Simulation summary

DFT-r2SCAN gives the AgMgSr(100) surface (space group No. 62) (film thickness 7.7 Å) (remark: doubtful) an electronic DOS in a window of about ±0.2 eV centered on the Fermi energy of 0.604 states/eV per atom. DFT-r2SCAN gives a (100) slab of Pt8Fe (parent-cubic {110} orientation, with a thickness of about 8 Å) an electronic DOS in a window of about ±0.2 eV centered on the Fermi energy of 1.019 states/eV per atom, a near-E_F spin polarization of -15.59 % and a largest on-site spin moment of 3.482 Bohr magnetons. DFT-r2SCAN predicts that the AuRh2Y2(101) surface (space group No. 127) (film thickness 10.1 Å) has an electronic DOS in a window of about ±0.2 eV centered on the Fermi energy of 0.483 states/eV per atom. BEEF-vdW predicts that the Ga3AgBa(100) surface (space group No. 107) (film thickness 9.0 Å) (remark: doubtful) has an electronic DOS in a window of about ±0.2 eV centered on the Fermi energy of 0.642 states/eV per atom.